Calculated properties

gas-phase reaction SnH3(NEtMe) → SnH2 + HNEtMe | ωB97M(2)//PBE0-D3(BJ) (remark: not checked against measurements) | one-step activation enthalpy at 298 K: 186.7 kJ mol⁻¹
the gas-phase reaction SiH2(NEt2)2 → SiH2(NHEt)(NEt2) + C2H4 | CCSD(T)//PBE0-D3(BJ) (remark: not checked against measurements) | one-step activation enthalpy at 298 K: 284.7 kJ mol⁻¹
protolytic elimination of HF from TaF5 + H2O2 to form Ta(OOH)F4 in the gas phase | PW6B95-D3(BJ)//ωB97X-D3(BJ) (remark: the same calculation in ωB97M-V missed its lab check on activation energies) | activation enthalpy at 298 K relative to the separated reactants on the singlet surface: 17.4 kJ mol⁻¹
the gas-phase reaction AuMe3(PMe3) + NH3 → AuMe2(NH2)(PMe3) + CH4 | CCSD(T)//PBE0-D3(BJ) (remark: not checked against measurements; the barrier from the reactants' complex may be much higher) | one-step enthalpic barrier at 298 K, measured from the isolated reactants: 176.6 kJ mol⁻¹